Simulation summary

PBEsol on r2SCAN geometries run on HfC in Fm-3m, In migration by the interstitial mechanism (remark: not checked against measurements) finished: Em (3D) = 3.57 eV, dissolution energy of In at the rate-limiting saddle point (reference: bulk indium) = 13.01 eV, energy cost of the true interstitial over the most stable form, where it replaces a host atom on its site = 2.11 eV, Em for the direct interstitial mechanism, solute never residing on a host site = 1.46 eV
PBEsol run on diffusion of the pair of substitutional Cl and a vacancy on Ni sites along the Σ5 (210)[001] symmetric tilt grain boundary in CsCl-type NiAl (remark: not checked against measurements; a lower path may exist) finished: Em along [001] = 1.51 eV, Em along [1-20] = 2.72 eV, migration barrier along the easiest direction, referenced to bulk = -1.28 eV, migration barrier in the easiest direction minus the bulk's, plus the segregation energy = -2.93 eV